Simulation summary

Fe4Rh3Ir9 (P4/mmm); DFT (r2SCAN); elongation at peak tensile stress 8 %; σ_ideal for tension along a cube edge 20.4 GPa
Hf4N3 (R3m); DFT (r2SCAN); elongation at peak tensile stress 12 %; theoretical tensile strength along c 28.6 GPa